Computed values

## Bi3Se4 (R-3m), point defect Ti_Bi (site 1 of 2), 1 in every 12 substituted
HSE12s results
net spin moment of the cell: 2.134 μB
largest spin moment on one atom: 1.653 μB

## ZrSn2S2Se4 (C2/m)
HISS results
theoretical smallest direct gap: 1.769 eV